When Nb4Ta4Ag7NaO24 (space group I4mm, tetragonal) is calculated with HSE, the formation enthalpy is -2.1 eV atom⁻¹.

We ran LDA on ZrGe2O6 (space group Pbcn) and found that its volume is 10 Å^3/atom.